Simulation summary

We ran MACE-MPA-0 (machine-learned potential) on monoclinic In3AlO6 in Cm and found that its E_form is -1.99 eV atom⁻¹. We ran rSCAN on orthorhombic TiNbCu6 in Pmm2 (remark: doubtful: it includes the strain energy of another functional's geometry) and found that its E_form is 0.00 eV atom⁻¹. We ran rSCAN on trigonal ZrTiNbN3 in P3m1 (remark: doubtful: it includes the strain energy of another functional's geometry) and found that its E_form is -1.64 eV atom⁻¹. We ran PET-OMat-S (machine-learned potential) on orthorhombic Pt3Co2Ni in Cmmm and found that its E_form is -0.10 eV atom⁻¹.